Simulation summary

At the r²SCAN level, substitutional W on Si sites at the (114)[1-10] symmetric tilt grain boundary of C11b-WSi2 (energetically preferred site, antisite coverage of one per 0.82 nm²) shows a nearest-neighbour W-Si distance of the antisite atom of 2.33 Å, a minimum W-W interatomic distance measured from the antisite atom of 2.65 Å, an AIM charge of the W antisite of -0.05 e and a Voronoi polyhedron volume, W antisite of 14.0 Å^3.